First-principles data

MgZnHg2Te4 (I-42m) | PBEsol | elastic Debye temperature 161.5 K